Computed values

gaseous Ni(OH)(iPr-amd), name: (N,N'-diisopropylacetamidinato)(hydroxo)nickel by binary-encounter-Bethe (BEB) theory on G0W0 levels//ωB97X-D3(BJ) (remark: not checked against measurements) → total electron-impact ionization cross section at 50 eV 28.7 Å², total electron-impact ionization cross section at 70 eV 31.2 Å², total electron-impact ionization cross section at 100 eV 31.2 Å², total electron-impact ionization cross section at 200 eV 26.0 Å², total electron-impact ionization cross section at 500 eV 16.0 Å², total electron-impact ionization cross section at 1000 eV 9.90 Å²
gaseous Al(OAc)2, name: bis(acetato)aluminium by binary-encounter-Bethe (BEB) theory on G0W0 levels//ωB97X-D3(BJ) (remark: not checked against measurements) → total electron-impact ionization cross section at 50 eV 16.3 Å², total electron-impact ionization cross section at 70 eV 17.8 Å², total electron-impact ionization cross section at 100 eV 17.8 Å², total electron-impact ionization cross section at 200 eV 14.7 Å², total electron-impact ionization cross section at 500 eV 8.96 Å², total electron-impact ionization cross section at 1000 eV 5.51 Å²
gaseous TiF(NH3), name: amminefluorotitanium by binary-encounter-Bethe (BEB) theory on G0W0 levels//ωB97X-D3(BJ) (remark: not checked against measurements; a ground state's spin is unsure) → total electron-impact ionization cross section at 50 eV 9.52 Å², total electron-impact ionization cross section at 70 eV 10.1 Å², total electron-impact ionization cross section at 100 eV 9.92 Å², total electron-impact ionization cross section at 200 eV 8.20 Å², total electron-impact ionization cross section at 500 eV 5.03 Å², total electron-impact ionization cross section at 1000 eV 3.10 Å²
gaseous MoOCl(NEt2), name: chloro(diethylamido)oxomolybdenum by binary-encounter-Bethe (BEB) theory on G0W0 levels//ωB97X-D3(BJ) (remark: not checked against measurements; a ground state's spin is unsure) → total electron-impact ionization cross section at 50 eV 22.8 Å², total electron-impact ionization cross section at 70 eV 24.1 Å², total electron-impact ionization cross section at 100 eV 23.5 Å², total electron-impact ionization cross section at 200 eV 18.8 Å², total electron-impact ionization cross section at 500 eV 11.1 Å², total electron-impact ionization cross section at 1000 eV 6.72 Å²
gaseous Mo(CO)(N2), name: carbonyl(dinitrogen)molybdenum by binary-encounter-Bethe (BEB) theory on G0W0 levels//ωB97X-D3(BJ) (remark: not checked against measurements; a ground state's spin is unsure) → total electron-impact ionization cross section at 50 eV 13.2 Å², total electron-impact ionization cross section at 70 eV 13.8 Å², total electron-impact ionization cross section at 100 eV 13.4 Å², total electron-impact ionization cross section at 200 eV 10.8 Å², total electron-impact ionization cross section at 500 eV 6.44 Å², total electron-impact ionization cross section at 1000 eV 3.93 Å²
gaseous Ru(C2H4), name: (ethylene)ruthenium by binary-encounter-Bethe (BEB) theory on G0W0 levels//ωB97X-D3(BJ) (remark: not checked against measurements) → total electron-impact ionization cross section at 50 eV 14.7 Å², total electron-impact ionization cross section at 70 eV 15.0 Å², total electron-impact ionization cross section at 100 eV 14.4 Å², total electron-impact ionization cross section at 200 eV 11.2 Å², total electron-impact ionization cross section at 500 eV 6.55 Å², total electron-impact ionization cross section at 1000 eV 3.96 Å²
gaseous Ru(CO)2(PH3), name: dicarbonyl(phosphine)ruthenium by binary-encounter-Bethe (BEB) theory on G0W0 levels//ωB97X-D3(BJ) (remark: not checked against measurements) → total electron-impact ionization cross section at 50 eV 17.9 Å², total electron-impact ionization cross section at 70 eV 18.8 Å², total electron-impact ionization cross section at 100 eV 18.4 Å², total electron-impact ionization cross section at 200 eV 14.8 Å², total electron-impact ionization cross section at 500 eV 8.79 Å², total electron-impact ionization cross section at 1000 eV 5.36 Å²
gaseous LaF2, name: lanthanum difluoride by binary-encounter-Bethe (BEB) theory on G0W0 levels//ωB97X-D3(BJ) (remark: not checked against measurements) → total electron-impact ionization cross section at 50 eV 7.89 Å², total electron-impact ionization cross section at 70 eV 8.36 Å², total electron-impact ionization cross section at 100 eV 8.26 Å², total electron-impact ionization cross section at 200 eV 6.85 Å², total electron-impact ionization cross section at 500 eV 4.22 Å², total electron-impact ionization cross section at 1000 eV 2.61 Å²
gaseous ZrO(OH), name: hydroxooxozirconium by binary-encounter-Bethe (BEB) theory on G0W0 levels//ωB97X-D3(BJ) (remark: not checked against measurements) → total electron-impact ionization cross section at 50 eV 8.67 Å², total electron-impact ionization cross section at 70 eV 9.14 Å², total electron-impact ionization cross section at 100 eV 8.98 Å², total electron-impact ionization cross section at 200 eV 7.32 Å², total electron-impact ionization cross section at 500 eV 4.42 Å², total electron-impact ionization cross section at 1000 eV 2.71 Å²
gaseous Fe(C6H6)(C4H6), name: (benzene)(butadiene)iron by binary-encounter-Bethe (BEB) theory on G0W0 levels//ωB97X-D3(BJ) (remark: not checked against measurements) → total electron-impact ionization cross section at 50 eV 28.7 Å², total electron-impact ionization cross section at 70 eV 30.4 Å², total electron-impact ionization cross section at 100 eV 29.9 Å², total electron-impact ionization cross section at 200 eV 24.2 Å², total electron-impact ionization cross section at 500 eV 14.6 Å², total electron-impact ionization cross section at 1000 eV 8.97 Å²
gaseous WCp(NO), name: (cyclopentadienyl)(nitrosyl)tungsten by binary-encounter-Bethe (BEB) theory on G0W0 levels//ωB97X-D3(BJ) (remark: not checked against measurements; a ground state's spin is unsure; spin-contaminated) → total electron-impact ionization cross section at 50 eV 21.3 Å², total electron-impact ionization cross section at 70 eV 22.3 Å², total electron-impact ionization cross section at 100 eV 21.6 Å², total electron-impact ionization cross section at 200 eV 17.1 Å², total electron-impact ionization cross section at 500 eV 10.1 Å², total electron-impact ionization cross section at 1000 eV 6.11 Å²
gaseous NbO(OMe), name: methoxooxoniobium by binary-encounter-Bethe (BEB) theory on G0W0 levels//ωB97X-D3(BJ) (remark: not checked against measurements) → total electron-impact ionization cross section at 50 eV 11.5 Å², total electron-impact ionization cross section at 70 eV 12.2 Å², total electron-impact ionization cross section at 100 eV 12.0 Å², total electron-impact ionization cross section at 200 eV 9.73 Å², total electron-impact ionization cross section at 500 eV 5.85 Å², total electron-impact ionization cross section at 1000 eV 3.58 Å²